Simulation summary

With DD-PBE0 on HSE06 geometries, we obtain for a copper substitutional (Cu_C) in diamond (C) (Q = -2, S = 1/2, point group ~Cs) a total spin-up minus spin-down population of the C atoms of 0.62 electrons and a total spin-up minus spin-down population of the Cu atoms of 0.38 electrons.
Calculations on the reaction MoO2Br2 → MoO2Br2* (between the inhibitors) at a full inhibitor layer of bis(dimethylamino)dimethylsilane (bound by SiMe2(NMe2)2 → SiC6H17N2* + ½ H2; 2.0 per nm²) on clean Mo(110) (1.54 nm² periodic slab model) with r2SCAN+rVV10 (remark: not checked against measurements; the adsorbed precursor is ionized, so this holds only at about one per cell; the inhibitors move aside, over an unknown barrier; the top may be a constrained point on the way into the layer) yield an activation energy from the adsorbed state of 0.13 eV.
Calculations on Hf0.5Zr0.5O2 in the tetragonal P42/nmc phase with 6.25% germanium substitution on the cation sublattice (-2% biaxial strain relative to the polar phase's (111) plane, lowest-energy orientation for this phase, one Hf15Zr15Ge2O64 SQS cell) with r2SCAN+rVV10 (remark: the tetragonal cell is distorted, and is tetragonal only on average) yield a mean Born charge of germanium of 3.96 e, a mean Born charge of hafnium of 5.25 e, a mean Born charge of zirconium of 5.32 e and a mean Born charge of oxygen of -2.60 e.
Calculations on the gas-phase reaction Y(mmp)3 → Y(mmp)2 + mmp (mmp: 1-methoxy-2-methyl-2-propoxo) with a collision-limit estimate on ωB97M(2)//PBE0-D3(BJ) (remark: not checked against measurements; the functionals disagree widely) yield an upper limit of log10 k∞ (k∞ in s⁻¹) at 200 °C of -39.2, an upper limit of log10 k∞ (k∞ in s⁻¹) at 300 °C of -28.6 and an upper limit of log10 k∞ (k∞ in s⁻¹) at 400 °C of -21.2.
With HSE06 ΔSCF, we obtain for an N atom (bonded to 2 Si at 1.65 to 1.67 Å with an angle of 120°; 0.0 Å from the defect's centre; 0.8 Å into the amorphous Si3N4 from the interface) at an N dangling bond (backed by two Si) (charge -1; 0.8 Å into the amorphous Si3N4 from the interface) in a stack of Si3N4 on (111) silicon (remark: atoms' shifts narrowly missed their lab check; one small model of the interface) a N 1s core-level shift with respect to the mean binding energy in the interior of a-Si3N4 without the defect of -2.91 eV.
Calculations on the gas-phase reaction MoOCl4 + Si(OH)(CH3)(OSiH3)2 → Mo(OSi(CH3)(OSiH3)2)(OH)Cl4 (second reactant: a molecular model of a silanol beside a methyl; surface modeled: a low-k organosilicate) with ωB97X-D3(BJ) yield a ΔS_rxn at 298 K and 1 bar of -201.0 J/(mol K) and a ΔZPE_rxn of 5.4 kJ/mol.
With ωB97X-D3(BJ), we obtain for gaseous Zn(MeCp)2⁺ (doublet, cation of: bis(methylcyclopentadienyl)zinc) a shortest centre–ligand Zn–C bond distance of 2.048 Å, a maximum Zn–C distance (central atom to ligand) of 3.361 Å and a MeCp-Zn-MeCp angle of 144 degrees.
With rev-vdW-DF2, we obtain for the dissociation of adsorbed BN into B and N adatoms on Si-terminated IrSi(011) (lattice constants b < a < c) (remark: not checked against measurements) a ΔE_rxn (species adsorbed separately) of 2.20 eV.